formula  space group  case  theory  remark  calculated widest gap near the Fermi level [eV]  calculated gap between filled and empty levels [eV]  net spin moment of the cell [μB]  largest spin moment on one atom [μB]
Ti2HgBr4  C2/m, no. 12  neutral Ti vacancy (V_Ti), 28-atom simulation cell  TPSSh  doubtful: a hybrid seldom loses a moment, so this one has probably kept a false state from its start  0.636  0.636  0.000  0.012
TiMnO4  P2/c  neutral Mn vacancy, 24-atom cell  HSE06  not the ground state; doubtful  0.705  0.646  5  2.692